Calculated properties

DFT (PBE) predicts that Hf₂SiGeO₈ (No. 65) has a CBM effective mass of 0.39 mₑ.

DFT (r2SCAN) predicts that MoW₂O₉ (No. 65) (remark: doubtful) has a CBM effective mass of 0.26 mₑ.

DFT (PBEsol) gives Sn₂SiGeO₈ (No. 71) a CBM effective mass of 0.22 mₑ.

DFT (PBEsol) gives InGaBAlP₄ (No. 6) a CBM effective mass of 0.52 mₑ.